| crystal | space group | system | method | remark | result |
|---|---|---|---|---|---|
| ordered Ta₀.₅Nb₀.₅C (1 1 0) | P4/mmm, No. 123 | film 8.9 angstroms in thickness | PBE | doubtful | N(E) within ~0.2 eV of E_F 0.421 states/eV per atom |
| S₂SiTa₂ | R3̄m, No. 166 | 2D sheet, 2-layer-thick film | LDA | - | theoretical band gap 0.00 eV |
| CdTe₃Zn₂ (112̄0) | P3m1, No. 156 | film 6.7 angstroms in thickness | PBEsol | - | ionization energy 5.32 eV |
| 1T-HfSe2 | P-3m1 | - | PET-OMAD-S+D3(BJ) (machine-learned potential) | - | ΔH_f -1.30 eV/atom |